With r²SCAN, we obtain for the Σ5 (310) symmetric tilt grain boundary about the [001] axis in L12 Al3Sc, with Mo substituting for Al (solute coverage of 1.89 nm⁻²) a minimum Mo-Al distance of 2.58 Å, a minimum Mo-Sc distance of 3.08 Å and a dilation normal to the GB plane relative to the clean GB of 0.00 Å.